Calculated properties

- interstitial O₂ in low-density a-InGaZnO₄ (5.53 g/cm³), void-adjacent site whose q = 0 configuration is triplet O₂ with neither O metal-bound: HSE06 hybrid DFT (remark: a learned potential made the glass; not checked against measurements, and a related check on crystals missed; one site in one model; includes a lasting rearrangement of the glass) effective correlation energy U_eff 0.00 eV